Simulation summary

With r²SCAN+rVV10, we obtain for a random mixed crystal of (Bi0.75V0.25)2Te3 [R-3m] a formation energy per atom of -0.3 eV per atom.
Calculations on CdCoCl4 [C2/m] with r²SCAN+U+rVV10 yield a formation energy per atom of -1.2 eV per atom.
Calculations on YbRu3B2 [P6/mmm] with DFT-r2SCAN yield a formation energy per atom of -0.4 eV per atom.
With DFT-r2SCAN, we obtain for Ti5TaC4 [C2/m] a formation energy per atom of -0.8 eV per atom.
Calculations on a random mixed crystal of Ni0.75Mg0.25TiO3 [R-3] with r²SCAN+U yield a formation energy per atom of -2.7 eV per atom.
Calculations on Dy2CuB8O16 [P21/c] with DFT-r2SCAN yield a formation energy per atom of -2.7 eV per atom.
With DFT-r2SCAN, we obtain for Zr2TaC2 [C2/c] a formation energy per atom of -0.8 eV per atom.
With r²SCAN+U, we obtain for BiWO2 [R-3m] a formation energy per atom of -1.2 eV per atom.